A neutral hydrogen interstitial defect in stillwellite-type SrBPO5 (24-atom supercell, referenced to the pure elements) was studied in HSE06, where its defect formation energy equals 2.97 eV.
Within HSE06, a neutral vanadium vacancy defect in orthorhombic Ge6 Mo1 V2 in C222 (36-atom supercell, referenced to the pure elements) (remark: doubtful: it includes the strain energy of another functional's geometry) is found to have a defect formation energy of 2.10 eV.
Within PBEsol, neutral antisite gallium on the phosphorus sublattice (next to 2 Ga and 2 In) in triclinic As5 Ga2 In6 P3 in P1 (32-atom supercell, referenced to the pure elements) is found to have a defect formation energy of 1.76 eV.
A neutral yttrium vacancy defect (site 2 of 2) in tetragonal Ag1 Pd12 Y3 in P4/mmm (32-atom supercell, referenced to the pure elements) was studied in r2SCAN+rVV10, where its defect formation energy equals 5.49 eV.
Neutral antisite antimony on the chlorine sublattice (site 1 of 2) in rhombohedral Cl6 K2 Na1 Sb1 in R3 (30-atom supercell, referenced to the pure elements) was studied in LDA (remark: doubtful: it includes the strain energy of another functional's geometry), where its defect formation energy equals 3.35 eV.
Neutral antisite indium on the aluminum sublattice (site 1 of 2) in tetragonal Al3 In3 N8 Y2 in P-4 (32-atom supercell, referenced to the pure elements) was studied in LAK (remark: doubtful: it includes the strain energy of another functional's geometry), where its defect formation energy equals 3.21 eV.
A neutral Ga-on-In antisite (site 1 of 2) in In2Ga4BP7 in Cm (28-atom cell, from the pure elements) was studied in WC (remark: doubtful: it includes the strain energy of another functional's geometry), where its defect formation energy equals -0.43 eV.
Neutral antisite aluminum on the gallium sublattice (site 6 of 7) in monoclinic Al1 Ga7 N6 P2 in Cm (32-atom supercell, referenced to the pure elements) was studied in PBEsol, where its defect formation energy equals -1.05 eV.
A neutral rhodium vacancy defect in orthorhombic Al2 Ga1 Ni1 Rh2 Ti3 in Amm2 (27-atom supercell, referenced to the pure elements) was studied in r²SCAN, where its defect formation energy equals 3.42 eV.
Within HSE06+D3(BJ), a neutral Se interstitial in Hf3TiSe8 in R-3m (24-atom cell, from the pure elements) (remark: doubtful: it includes the strain energy of another functional's geometry) is found to have a defect formation energy of 1.08 eV.
A neutral iron vacancy defect (site 4 of 5) in tetragonal Al1 Fe14 Si1 in P4/mmm (32-atom supercell, referenced to the pure elements) was studied in r2SCAN+rVV10 (remark: doubtful: it includes the strain energy of another functional's geometry), where its defect formation energy equals 2.34 eV.
A neutral Zn vacancy in CaZn4Si3 in P4/mmm (32-atom cell, from the pure elements) was studied in BEEF-vdW (remark: doubtful: it includes the strain energy of another functional's geometry), where its defect formation energy equals 0.20 eV.
Within r²SCAN, a neutral platinum vacancy defect in tetragonal Pd9 Pt1 Zn2 in P4/mmm (48-atom supercell, referenced to the pure elements) is found to have a defect formation energy of 1.21 eV.
A neutral nickel vacancy defect in cubic Mo3 Ni1 in Pm-3n (in the molybdenum-rich limit, using a cell of 32 atoms) was studied in MACE-MPA-0 (machine-learned potential), where its defect formation energy equals 2.27 eV.
A neutral Fe vacancy (next to 8 Ni and 4 Pt) in Fe4Pt3Ni9 in Cmmm (32-atom cell, from the pure elements) was studied in PET-OMat-S (machine-learned potential), where its defect formation energy equals 1.35 eV.
A neutral nickel vacancy defect in cubic Mo1 Ni4 Pt1 in F-43m (24-atom supercell, referenced to the pure elements) was studied in PBEsol, where its defect formation energy equals 1.00 eV.
Neutral antisite indium on the tellurium sublattice in cubic In7 Te1 in Fm-3m (in the tellurium-rich limit, using a cell of 32 atoms) was studied in r²SCAN, where its defect formation energy equals 0.30 eV.
A neutral germanium vacancy defect (next to 1 Ge and 3 Si) in monoclinic C1 Ge4 Si9 in Cm (28-atom supercell, referenced to the pure elements) was studied in PET-OMat-S (machine-learned potential) (remark: doubtful: a label or description may not fit the structure that was computed), where its defect formation energy equals 2.40 eV.
Within PBEsol, a neutral tin self-interstitial in orthorhombic Cd2SnO4 (28-atom supercell, referenced to the pure elements) is found to have a defect formation energy of 4.88 eV.
Within r²SCAN, neutral antisite palladium on the tin sublattice in tetragonal Fe1 Pd9 Sn2 in P4/mmm (24-atom supercell, referenced to the pure elements) is found to have a defect formation energy of 1.76 eV.
Within rVV10, a neutral selenium vacancy defect (3-fold site) in monoclinic Pd1 S2 Se4 V2 in C2/m (27-atom supercell, referenced to the pure elements) is found to have a defect formation energy of 1.57 eV.
Within MACE-MPA-0 (machine-learned potential), a neutral nitrogen interstitial defect in tetragonal C1 In2 Ni6 in P4/mmm (36-atom supercell, referenced to the pure elements) (remark: doubtful: the cell's symmetry or starting geometry may have kept it from a lower structure) is found to have a defect formation energy of 2.02 eV.
A neutral copper vacancy defect in tetragonal B1 Ca1 Cu1 N1 in P4/nmm (32-atom supercell, referenced to the pure elements) was studied in HSE06 (remark: doubtful: it includes the strain energy of another functional's geometry), where its defect formation energy equals 0.65 eV.
A neutral indium vacancy defect (6-fold site) in monoclinic Cd1 Ga1 In1 O4 in Cm (28-atom supercell, referenced to the pure elements) was studied in vdW-DF-cx (remark: doubtful: it includes the strain energy of another functional's geometry), where its defect formation energy equals 7.52 eV.
Within vdW-DF-cx, a neutral In vacancy in Sr2In2Bi2As in C2/m (28-atom cell, from the pure elements) (remark: doubtful: it includes the strain energy of another functional's geometry) is found to have a defect formation energy of 0.95 eV.
A neutral silicon vacancy defect in tetragonal Os2 Si2 Y1 in I4/mmm (25-atom supercell, referenced to the pure elements) was studied in r²SCAN, where its defect formation energy equals 4.74 eV.
Within rVV10, neutral antisite bismuth on the copper sublattice in tetragonal Bi2 Ca1 Cu2 O4 Se2 in I4/mmm (33-atom supercell, referenced to the pure elements) is found to have a defect formation energy of 0.81 eV.
Within PBEsol, neutral antisite scandium on the zirconium sublattice in monoclinic Sc1 Zr4 in C2/m (in the scandium-rich limit, using a cell of 30 atoms) is found to have a defect formation energy of 0.02 eV.
A neutral rhodium vacancy defect (site 3 of 3) in tetragonal Ga4 Ir1 La2 Rh3 in P-4m2 (30-atom supercell, referenced to the pure elements) was studied in PBEsol, where its defect formation energy equals 1.80 eV.
Within HSE06, a neutral Te vacancy (site 1 of 3) in Ca4MgTe5 in R-3m (30-atom cell, from the pure elements) (remark: doubtful: it includes the strain energy of another functional's geometry) is found to have a defect formation energy of 4.33 eV.
Neutral antisite gallium on the antimony sublattice in rhombohedral Ga1 Sb3 Te4 Y8 in R-3m (32-atom supercell, referenced to the pure elements) was studied in PET-MAD-S 1.6 (machine-learned potential), where its defect formation energy equals 1.62 eV.
Neutral antisite gold on the palladium sublattice in rhombohedral Au1 P8 Pd3 in R-3 (24-atom supercell, referenced to the pure elements) was studied in HSE06 (remark: doubtful: it includes the strain energy of another functional's geometry), where its defect formation energy equals 1.84 eV.